| formula | symmetry | theory | wavelength (dip in reflectance) [nm] | reflectance (dip in reflectance) [%] |
|---|---|---|---|---|
| tetragonal V4Mn3Rh | #123 | r²SCAN | 430 | 50 |
| ThNi2P2 | Pnma | r²SCAN | 600 | 41 |
| rhombohedral Pt2AgIn4 | #166 | r²SCAN | 440 | 47 |
| cubic RuIrGaAl | #216 | r²SCAN | 670 | 27 |
| hexagonal Mg2RuAl3 | #194 | r²SCAN | 430 | 50 |
| Mg4Cu3Ag | P4/mmm | r²SCAN | 690 | 70 |
| trigonal CaYIn | #156 | r²SCAN | 410 | 38 |
| monoclinic TiTaMo | #8 | r²SCAN | 480 | 52 |
| cubic Dy4RhIn | #216 | r²SCAN | 630 | 45 |
| rhombohedral BaZn2Ga | #166 | r²SCAN | 460 | 46 |
| hcp Sc | #194 | r²SCAN | 740 | 51 |
| tetragonal Hf4ZrRh5 | #123 | r²SCAN | 480 | 31 |